DFT results

PET-OMAD-S (machine-learned potential) gives MgCu5 (space group C2/m) (remark: without LO-TO splitting) a highest phonon wavenumber at q = 0 (without LO–TO splitting) of 319 cm-1.
SevenNet-l3i5 (machine-learned potential) predicts that Au2Cu8Si (space group C2/m) (remark: without LO-TO splitting) has a highest phonon wavenumber at q = 0 (without LO–TO splitting) of 252 cm-1.
r2SCAN predicts that Fe5V4Nb (space group P4/mmm, #123) (remark: doubtful; without LO-TO splitting) has a highest phonon wavenumber at q = 0 (without LO–TO splitting) of 299 cm-1.
PBEsol predicts that CoLa2Ba (space group P-3m1, #164) (remark: without LO-TO splitting) has a highest phonon wavenumber at q = 0 (without LO–TO splitting) of 152 cm-1.
PBEsol gives Mn2YPN (space group Cmcm, #63) (remark: doubtful: it relaxed to a cell whose proportions differ from the given one's by over 8%; without LO-TO splitting) a highest phonon wavenumber at q = 0 (without LO–TO splitting) of 803 cm-1.
PET-OMat-S (machine-learned potential) gives Ni2Co2Fe (space group I4mm, #107) (remark: without LO-TO splitting) a highest phonon wavenumber at q = 0 (without LO–TO splitting) of 279 cm-1.
PBEsol gives Y3PTe2 (space group P-3m1) (remark: without LO-TO splitting) a highest phonon wavenumber at q = 0 (without LO–TO splitting) of 303 cm-1.
PBEsol gives TiScN (space group Pnma, #62) (remark: without LO-TO splitting) a highest phonon wavenumber at q = 0 (without LO–TO splitting) of 591 cm-1.
PBEsol gives Sn4PbSeTe4 (space group I4/mmm, #139) (remark: without LO-TO splitting) a highest phonon wavenumber at q = 0 (without LO–TO splitting) of 118 cm-1.
PBEsol predicts that Al2In3As4Sb (space group Imm2, #44) (remark: without LO-TO splitting) has a highest phonon wavenumber at q = 0 (without LO–TO splitting) of 343 cm-1.
PET-OMAD-S (machine-learned potential) gives Ti4Ru5Si (space group P4/mmm) (remark: without LO-TO splitting) a highest phonon wavenumber at q = 0 (without LO–TO splitting) of 428 cm-1.
PBEsol predicts that Rb5AgAs2 (space group R-3m) (remark: without LO-TO splitting) has a highest phonon wavenumber at q = 0 (without LO–TO splitting) of 208 cm-1.
PBEsol predicts that FeRaLiF6 (space group P312, #149) (remark: without LO-TO splitting) has a highest phonon wavenumber at q = 0 (without LO–TO splitting) of 505 cm-1.
MACE-MPA-0 (machine-learned potential) predicts that Sn2MgNa6 (space group C2/m, #12) (remark: without LO-TO splitting) has a highest phonon wavenumber at q = 0 (without LO–TO splitting) of 283 cm-1.
PBEsol gives MoTa2 (space group P4/nmm, #129) (remark: without LO-TO splitting) a highest phonon wavenumber at q = 0 (without LO–TO splitting) of 245 cm-1.
PET-OMat-S (machine-learned potential) gives half-Heusler SnCoTa (space group F-43m, #216) (remark: without LO-TO splitting) a highest phonon wavenumber at q = 0 (without LO–TO splitting) of 246 cm-1.
PBEsol predicts that Bi3GaO6 (space group P21/c) (remark: without LO-TO splitting) has a highest phonon wavenumber at q = 0 (without LO–TO splitting) of 544 cm-1.
MACE-MPA-0 (machine-learned potential) predicts that CoCr2Ge (space group F-43m, #216) (remark: without LO-TO splitting) has a highest phonon wavenumber at q = 0 (without LO–TO splitting) of 246 cm-1.
PBEsol predicts that MnLi2TeO6 (space group C2, #5) (remark: without LO-TO splitting) has a highest phonon wavenumber at q = 0 (without LO–TO splitting) of 666 cm-1.
PET-OMat-S (machine-learned potential) gives AlZn2Au2 (space group Cmc21, #36) (remark: without LO-TO splitting) a highest phonon wavenumber at q = 0 (without LO–TO splitting) of 276 cm-1.
PBEsol predicts that Rh2NiAl4 (space group R-3m) (remark: without LO-TO splitting) has a highest phonon wavenumber at q = 0 (without LO–TO splitting) of 360 cm-1.
PBEsol gives NiPd2VGe2 (space group P21/m, #11) (remark: without LO-TO splitting) a highest phonon wavenumber at q = 0 (without LO–TO splitting) of 310 cm-1.
MACE-MPA-0 (machine-learned potential) gives RuLiO3 (space group P21/m, #11) (remark: doubtful: it relaxed to a cell whose proportions differ from the given one's by over 8%; without LO-TO splitting) a highest phonon wavenumber at q = 0 (without LO–TO splitting) of 733 cm-1.
PET-OMAD-S (machine-learned potential) gives Ir2LaSrGe4 (space group Amm2, #38) (remark: without LO-TO splitting) a highest phonon wavenumber at q = 0 (without LO–TO splitting) of 241 cm-1.